[ωB97M-V//ωB97X-D3(BJ)] gaseous Ru(OMe), name: methoxoruthenium (remark: the doublet is spin-contaminated, so the true gap may differ much): change in electronic energy from quartet to doublet = 0.50 eV
[r2SCAN-D4//ωB97X-D3(BJ)] gaseous MoCp(NH2)2, name: diamido(cyclopentadienyl)molybdenum (remark: a ground state's spin is unsure): change in electronic energy from quartet to doublet = 0.12 eV
[r2SCAN-D4//ωB97X-D3(BJ)] gaseous ReO(NH2)⁺, quartet, cation of: amidooxorhenium: change in electronic energy from quartet to doublet = 0.58 eV
[PBE0-D3(BJ)//ωB97X-D3(BJ)] gaseous W(NtBu)⁺, quartet, cation of: (tert-butylimido)tungsten (remark: the doublet is spin-contaminated, so the true gap may differ much): change in electronic energy from quartet to doublet = 0.62 eV
[ωB97M-V//ωB97X-D3(BJ)] gaseous MoF3(NH2)⁻, quartet, anion of: amidotrifluoromolybdenum (remark: the doublet is spin-contaminated, so the true gap may differ much): change in electronic energy from quartet to doublet = 0.19 eV
[PBE0-D3(BJ)//ωB97X-D3(BJ)] gaseous RhF2(NH2)⁺, quartet, cation of: amidodifluororhodium (remark: the doublet is spin-contaminated, so the true gap may differ much; a ground state's spin is unsure): change in electronic energy from quartet to doublet = 0.14 eV
[PBE0-D3(BJ)//ωB97X-D3(BJ)] gaseous TiH, name: titanium monohydride (remark: the doublet is spin-contaminated, so the true gap may differ much): change in electronic energy from quartet to doublet = 0.57 eV
[r2SCAN-D4//ωB97X-D3(BJ)] gaseous WSCl, name: chlorosulfidotungsten (remark: the doublet is spin-contaminated, so the true gap may differ much): change in electronic energy from quartet to doublet = 0.41 eV
[PBE0-D3(BJ)//ωB97X-D3(BJ)] gaseous TiF, name: titanium monofluoride (remark: the doublet is spin-contaminated, so the true gap may differ much): change in electronic energy from quartet to doublet = 0.61 eV
[PBE0-D3(BJ)//ωB97X-D3(BJ)] gaseous RuCl2(CO)⁺, quartet, cation of: carbonyldichlororuthenium (remark: a ground state's spin is unsure): change in electronic energy from quartet to doublet = 0.20 eV
[r2SCAN-D4//ωB97X-D3(BJ)] gaseous MoCp2⁺, quartet, cation of: bis(cyclopentadienyl)molybdenum (remark: the doublet is spin-contaminated, so the true gap may differ much): change in electronic energy from quartet to doublet = 0.49 eV
[PBE0-D3(BJ)//ωB97X-D3(BJ)] gaseous Fe(C6H6)⁻, quartet, anion of: (benzene)iron (remark: the doublet is spin-contaminated, so the true gap may differ much; a ground state's spin is unsure): change in electronic energy from quartet to doublet = 0.26 eV
[r2SCAN-D4//ωB97X-D3(BJ)] gaseous Zr(SH), name: (sulfanyl)zirconium (remark: the doublet is spin-contaminated, so the true gap may differ much; a ground state's spin is unsure; the neutral has a lower form): change in electronic energy from quartet to doublet = 0.22 eV
[PBE0-D3(BJ)//ωB97X-D3(BJ)] gaseous TaCl2, name: tantalum dichloride (remark: the doublet is spin-contaminated, so the true gap may differ much; a ground state's spin is unsure): change in electronic energy from quartet to doublet = 0.24 eV
[r2SCAN-D4//ωB97X-D3(BJ)] gaseous RhCl⁺, quartet, cation of: rhodium monochloride (remark: the doublet is spin-contaminated, so the true gap may differ much): change in electronic energy from quartet to doublet = 0.44 eV
[B2GP-PLYP-D3(BJ)//ωB97X-D3(BJ)] gaseous TaHF, name: fluorohydridotantalum (remark: the doublet is spin-contaminated, so the true gap may differ much; a ground state's spin is unsure): change in electronic energy from quartet to doublet = 0.13 eV
[PBE0-D3(BJ)//ωB97X-D3(BJ)] gaseous FeCpCl(CO)⁻, quartet, anion of: carbonylchloro(cyclopentadienyl)iron (remark: a ground state's spin is unsure): change in electronic energy from quartet to doublet = 0.18 eV
[PBE0-D3(BJ)//ωB97X-D3(BJ)] gaseous MoOS⁻, quartet, anion of: oxosulfidomolybdenum (remark: the doublet is spin-contaminated, so the true gap may differ much): change in electronic energy from quartet to doublet = 0.53 eV
[B2GP-PLYP-D3(BJ)//ωB97X-D3(BJ)] gaseous RuCl(CO), name: carbonylchlororuthenium (remark: a ground state's spin is unsure): change in electronic energy from quartet to doublet = 0.18 eV
[r2SCAN-D4//ωB97X-D3(BJ)] gaseous Ru(PMe3)⁺, quartet, cation of: (trimethylphosphine)ruthenium (remark: the doublet is spin-contaminated, so the true gap may differ much): change in electronic energy from quartet to doublet = 0.53 eV
[PBE0-D3(BJ)//ωB97X-D3(BJ)] gaseous Mo(CO)(NH3)⁻, quartet, anion of: ammine(carbonyl)molybdenum (remark: the doublet is spin-contaminated, so the true gap may differ much): change in electronic energy from quartet to doublet = 0.41 eV
[PBE0-D3(BJ)//ωB97X-D3(BJ)] gaseous NbMe2, name: dimethylniobium (remark: the doublet is spin-contaminated, so the true gap may differ much): change in electronic energy from quartet to doublet = 0.42 eV
[B2GP-PLYP-D3(BJ)//ωB97X-D3(BJ)] gaseous Ru(OH)2⁺, quartet, cation of: dihydroxoruthenium (remark: a ground state's spin is unsure): change in electronic energy from quartet to doublet = 0.29 eV
[PBE0-D3(BJ)//ωB97X-D3(BJ)] gaseous NbCl2, name: niobium dichloride (remark: the doublet is spin-contaminated, so the true gap may differ much): change in electronic energy from quartet to doublet = 0.59 eV